Calculated properties

Crystal & System & Functional & Remark & ⁷³Ge hyperfine principal value A$_{1}$ (ordered by increasing magnitude) [MHz] & ⁷³Ge hyperfine principal value A$_{2}$ (ordered by magnitude) [MHz] & Principal component of A(⁷³Ge) with the largest absolute value [MHz] \\
\hline
zincblende SiGe & B incorporated on the Ge sublattice complexed with a vacant Si site (B$_{Ge}$–Va$_{Si}$), an ordered alloy, charge -1, spin 1, about C3v symmetry, nucleus: Ge with 4 Si at 2.40 to 2.42 Å, 4.09 Å from the atom with the most spin, mean of 6 alike & HSE06 & the ground state is unsure; the isotropic part lacks core polarization & -4.12 & -4.25 & -7.02 \\